Calculated properties

[linear response in PBEsol] BiThTe (P4/nmm): electron-phonon coupling λ = 0.26
[linear response in PBEsol] LaPtGa₃ (I4mm): electron-phonon coupling λ = 0.50